Computed values

When rhenium substituting for tungsten next to one hydrogen adatom in free-standing monolayer 2H-WSe2 is calculated with r2SCAN+rVV10 (remark: the same atoms are lower as another defect; not checked against measurements), the formation energy when neutral (from hcp Re, H2 gas and bcc W) is 2.56 eV. We ran optB88-vdW//r2SCAN+rVV10 on the reaction O-H* + Ru(dmbd)(CO)3 → O-Ru(CO)3(dmbd·H)* (Ru(dmbd)(CO)3 = tricarbonyl(2,3-dimethylbutadiene)ruthenium) at a full inhibitor layer of (dimethylamino)trimethylsilane (bound by SiMe3(NMe2) + H* → SiC3H9* + C2H7N; 2.8 per nm²) on non-crystalline SiO2 with 4.1 surface OH groups per square nanometer (1.45 nm² cell) (remark: not checked against measurements; one patch of a glass that a learned potential made; the slab has a lower form) and found that its adsorbed-product state energy with respect to the isolated reactants is 1.07 eV. We ran r2SCAN-D4//ωB97X-D3(BJ) on the RuO3 + F⁺ + 2e⁻ channel in the electron ionization of gas-phase RuO3F (remark: not checked against measurements) and found that its 0 K thermochemical threshold energy is 21.04 eV. We ran r2SCAN+rVV10 on HF on bare Si(111)-(2×2) featuring adatoms and rest atoms (coverage 0.65 per nm², reacted: split into F (on Si) and H (on Si), 1 F-H bond opened) (remark: this method missed its lab check; other products may be lower) and found that its E_ads for reactive adsorption from the gas phase (negative if exothermic) is -2.70 eV. When arsenic replacing aluminum in 2H-AlN (charge +1, spin 1/2, about Cs symmetry, nucleus: Al with 4 N at 1.87 to 1.91 Å, 1.91 Å from the atom with the most spin) is calculated with DD-PBE0 on HSE06 geometries (remark: this charge is never the stable one), the ²⁷Al quadrupolar coupling constant is 4.41 MHz and the atomic spin population (Voronoi partitioning) is 0.004 electrons. When a shorted capacitor of polar (Pca21) Hf0.5Zr0.5O2 (111) between Ru(0001) electrodes (8 cation planes thick, ordered alloy, hcp Ru strained to fit the film, abrupt single-domain model, polarization counted from cubic fluorite) is calculated with r2SCAN+rVV10 (remark: not checked against measurements), the out-of-plane polarization ratio P_mid-film/P_bulk is 107 %. When oxygen vacancy in amorphous In–Ga–O (In:Ga = 1:2) (mean over samples) is calculated with r2SCAN + transition-state theory (remark: a learned potential made the glass; not checked against measurements), the lg(D / cm² s⁻¹) at 100 °C for q = +2 is -19.5, the lg(D / cm² s⁻¹) at 200 °C for q = +2 is -15.6, the lg(D / cm² s⁻¹) at 300 °C for q = +2 is -13.0 and the lg(D / cm² s⁻¹) at 400 °C for q = +2 is -11.3. We ran r2SCAN-D4//ωB97X-D3(BJ) on the gas-phase dissociative electron attachment e⁻ + SnClI → SnCl⁻ + I (remark: not checked against measurements) and found that its 0 K thermochemical threshold energy is 1.31 eV. When a superlattice of alternating (111) layers of perovskite SrTiO3 and BaTiO3 (1 and 3 cation planes in turn, stress-free, space group R3m, pseudocubic axes a ≤ b ≤ c) is calculated with LDA (remark: not checked against measurements), the lattice parameter a is 3.924 angstrom, the b-axis length is 3.925 angstrom, the c-axis length is 3.925 angstrom, the V per formula unit is 60.44 Å^3 and the average cation–anion–cation bond angle between linked octahedra is 175.1 °. We ran PBEsol + defect scattering theory on fluorine at a substitutional site in cubic Ir in Fm-3m and found that its residual resistivity per atomic percent in the dilute limit is 4.81 μΩ cm per at.%. When Cs adatom on free-standing N-doped monovacancy graphene, with the 3 atoms around the C vacancy replaced by N is calculated with rev-vdW-DF2 on r2SCAN+rVV10 geometries (remark: the same calculation in r2SCAN+rVV10 missed its lab check), the E_sheet + E_free atom − E_sheet+atom at the most stable site is 3.33 eV, the relative energy of the permeation transition state (reference: isolated atom) is 7.64 eV, the ΔE at the most stable site, relative to an adatom on the defect-free sheet is -1.80 eV and the transition-state energy for passing through the sheet, relative to an adatom on the pristine sheet is 9.17 eV. We ran PBEsol on the band of the C-H stretch of CH3 bonded to Ru and Si (the 2nd highest in wavenumber of 3 such; one mode per cell) at the reacting site before the step Cl* + SiMe3* → SiMe3Cl (earlier: SiMe3Cl dissociates at its bond to Cl) on Ru(0001) with no preadsorbed species (1.0 nm² cell) (remark: such values missed their lab check in r2SCAN+rVV10) and found that its harmonic vibrational wavenumber ν̃ is 2419 cm-1. We ran binary-encounter-Bethe (BEB) theory on Hartree-Fock orbitals with an ωB97M-V threshold on gaseous SnH2(OMe2) (name: (dimethyl ether)dihydridotin) (remark: not checked against measurements) and found that its total ionisation cross section σ_ion for 50 eV electrons is 12.1 Å², its total ionisation cross section σ_ion for 70 eV electrons is 12.4 Å², its total ionisation cross section σ_ion for 100 eV electrons is 11.7 Å², its total ionisation cross section σ_ion for 200 eV electrons is 8.99 Å², its total ionisation cross section σ_ion for 500 eV electrons is 5.17 Å² and its total ionisation cross section σ_ion for 1000 eV electrons is 3.11 Å². When substitutional defect Cl_Se in an unsupported 2H-MoSe2 sheet one monolayer thick is calculated with r2SCAN+rVV10 (remark: a lower bound, as the guest's own compounds aren't counted; not checked against measurements), the formation energy at q = 0 under molybdenum-rich conditions with Cl2 gas as the chlorine source is -0.34 eV and the formation energy at q = 0 under selenium-rich conditions with Cl2 gas as the chlorine source is 0.68 eV. We ran harmonic transition-state theory on optB88-vdW//rev-vdW-DF2 on Ta(CH3C(CH2)(CH3)N)* → Ta* + CH3C(CH2)(CH3)N* on the Al-terminated Al3Ta(110) surface (remark: the same calculation in rev-vdW-DF2 missed its lab check on barriers; the surface itself rearranges) and found that its base-10 logarithm of the forward reaction rate constant in s⁻¹ at 200 °C is -7.9, its base-10 logarithm of the forward reaction rate constant in s⁻¹ at 300 °C is -4.3, its base-10 logarithm of the forward reaction rate constant in s⁻¹ at 400 °C is -1.7 and its log10 of the backward rate constant in site⁻¹ s⁻¹ at 300 °C and unit coverages is 4.6. When gaseous ZrCl(NMe2) (name: chloro(dimethylamido)zirconium) is calculated with CCSD(T)//ωB97X-D3(BJ) (remark: not checked against measurements), the first VDE of the corresponding monoanion is 1.03 eV. When a polar Pca2_1 ZrO2(001) slab between the Hf faces of two HfN(111) electrodes shorted together (8 cation planes thick, rock-salt HfN strained to fit the film, abrupt single-domain model, polarization counted from cubic fluorite, at the interface that the polarization points away from) is calculated with r2SCAN+rVV10 (remark: not checked against measurements; the film reconstructed here), the distance between the film's outermost cation plane and the first electrode plane is 2.89 angstrom, the buckling Δz of the first electrode plane is 0.15 angstrom, the net charge of the nearer electrode half by Bader partitioning, normalised to interface area is 5.43 e/nm², the avg. Bader charge, outermost film O is -1.39 e and the maximum height of the film's O atoms above its outermost cation plane is 1.61 angstrom. When a near-interfacial N-centered dangling bond in Al2O3-on-Al0.25Ga0.75N(0001) (back-bond atoms: 2 Ga, 1 Al) (1.1 Å into the Al0.25Ga0.75N from interface 2, the N face, (000-1), of Al0.25Ga0.75N against Al2O3, total charge 0, reaction: N-H + H′2 → N-H′ + HH′) is calculated with r2SCAN+rVV10 + transition-state theory with a kT/h prefactor (remark: one path at one site in one model; not checked against measurements), the base-10 logarithm of the zero-point-corrected forward rate in s⁻¹ at 125 °C is -18.1, the base-10 logarithm of the zero-point-corrected forward rate in s⁻¹ at 400 °C is -5.2, the log10 of the ZPE-corrected reverse rate constant in s⁻¹ at 125 °C is -18.1 and the log10 of the ZPE-corrected reverse rate constant in s⁻¹ at 400 °C is -5.2. When the gas-phase reaction Si(CH3)2(N(CH3)2)2 + Si(OH)(OSiH3)3 → Si(CH3)2(N(CH3)2)(OSi(OSiH3)3) + HN(CH3)2 (second reactant: a molecular model of a lone silanol; surface modeled: silica) is calculated with r2SCAN-D4//ωB97X-D3(BJ) (remark: not checked against measurements), the ΔrH(298 K) is -82.8 kJ mol⁻¹. We ran r²SCAN on H interstitial in amorphous In-Ga-Zn-O (In:Ga:Zn = 4:2:3) (mean over samples) (remark: a learned potential made the glass; the activation energy is too high, to judge by measurements) and found that its Em (long-range, from the deepest site), q = +1 is 1.46 eV. We ran LC-ωPBE-D3(BJ)/SMD//B3LYP-D4 on the aqueous-phase oxidation of Ge(GeH3)(SiH3)(OH)-SiH3 (a model cluster for SiGe) with H2O2 at the Ge-Si bond (3 further explicit waters, etchant at 1 mol/L, multistep oxidation) (remark: this method missed its lab check; no saddle was found, so a constrained structure stands in for it) and found that its ΔG‡(TS2) with respect to the separated reactants for Ge–Si bond scission at 25 °C is 79.1 kJ mol⁻¹. We ran r²SCAN on dissolved Zn in HfN in Fm-3m (rich limits set by the pure elements or spontaneous vacancies, ignoring other compounds) (remark: this method missed its lab check) and found that its Hf-rich equilibrium activation enthalpy of diffusion via V_Hf, with its most stable site as the zero of energy is 4.64 eV, its equilibrium activation energy for diffusion by the N vacancy mechanism, relative to its most stable site (Hf-rich limit) is 4.03 eV, its equilibrium activation energy for diffusion by the Hf vacancy mechanism, relative to its most stable site (N-rich limit) is 3.76 eV and its N-rich equilibrium activation enthalpy of diffusion via V_N, with its most stable site as the zero of energy is 6.69 eV. We ran optB88-vdW//rev-vdW-DF2 on AlH(CH3)Cl* → AlH(CH3)* + Cl* on Al/Rh-terminated RhAl(110) (remark: the same calculation in rev-vdW-DF2 missed its lab check) and found that its reaction barrier measured from the adsorbed reactant is 0.15 eV and its apparent activation barrier, referenced to the gas-phase reactant is -2.43 eV. We ran r2SCAN on r2SCAN+rVV10 geometries on a surface O atom (bonded to 3 Mo, and to Ga of the adsorbate; 0.1 Å above the adsorbate-free surface's top heavy atom) beside intact adsorbed GaMe3 on Mo(110), with half a layer of O in threefold hollows (2×1) (coverage 0.89 per nm²) (remark: at best metastable, as a reacted form is lower) and found that its ground-state Bader charge of O is -1.20 e and its Bader charge of O with the core hole (hole charge included) is -0.81 e.